Sn(NMe2)4 adsorbed on bare TiN(111), ending in Ti (coverage 1.08 per nm², reacted: split into SnC6H16N3 (on Ti), C2H6N (on Ti) and 2 × H (on Ti), 1 Sn-N and 2 C-H bonds opened) was studied in r²SCAN+rVV10 (remark: the slab's magnetism is unchecked; the slab's magnetism is probably much exaggerated), where its q_Bader(adsorbate), summed over its original atoms equals -4.52 e and its ΔΦ equals -1.49 eV.
hafnium tetrakis(dimethylamide) on bare IrO2(110) (coverage 0.83 per nm², reacted: split into HfC8H23N4 (on Ir and O) and H (on Ir), 1 C-H bond opened) was studied in r²SCAN+rVV10 (remark: the thin slab distorts), where its q_Bader(adsorbate), summed over its original atoms equals 1.22 e and its ΔΦ equals -2.00 eV.